Formula & Symmetry & Functional & Remark & Computed band gap [eV] & experiment \\
\hline
F5 Li2 Mn1 & C2/c & r2SCAN+U & - & 2.35 & - \\
zinc-blende MnTe & - & r2SCANh & - & 2.84 & MnTe (zincblende, F-43m): band gap = 3.2 eV (film, s-p bandgap, MBE epilayer, optical reflectance) \\
CsBaBi & Pnma & r2SCAN+rVV10 & - & 1.21 & - \\
Na$_{2}$S$_{4}$O$_{6}$·2H$_{2}$O & C2 & HSE06 & - & 4.94 & - \\
Bi3AsTe3 & P21/m & HSE06 & without spin-orbit coupling & 0.38 & - \\
Na5IO6 & C2/m & r2SCAN & - & 2.82 & - \\
C6N4 & P21/c & GW (G0W0 from r2SCAN) & - & 4.81 & - \\
Cd2SnGeP4 & I-4 & DD-r2SCANH with spin-orbit coupling & - & 1.52 & - \\
Li2Ti3O7 & P21/m & HSE06 & - & 4.82 & - \\
Se4 Si1 Zn2 & I$\bar{4}$ & r2SCAN & - & 2.27 & - \\
Se3 Y2 & Fddd & HSE06 & - & 2.07 & - \\
shandite-type Ni$_{3}$In$_{2}$Se$_{2}$ & - & r2SCAN & - & 0.00 & - \\
Al2 O5 V1 & C2/c & r2SCAN+U+rVV10 & - & 1.61 & - \\
soluble anhydrite (CaSO$_{4}$) & P6$_{2}$22 & HSE06 & - & 7.60 & - \\
Ag1 Co1 F6 & P$\bar{1}$ & r2SCAN+U & - & 0.90 & - \\
Ge1 O4 Zr1 & I4$_{1}$/a & HSE06 & - & 5.83 & - \\